{"compound": "perovskite SrTiO₃/SrHfO₃ (110) superlattice", "system": "alternating 1 and 3 cation layers, zero stress, space group P21, pseudocubic axes with a ≤ b", "method": "LDA", "remark": "the same calculation in PBEsol on the r2SCAN+rVV10 structure missed its lab check", "optical dielectric constant ε_opt (E ∥ a)": 4.78, "clamped-ion permittivity along the b axis": 4.78, "clamped-ion dielectric constant in the c direction": 4.64}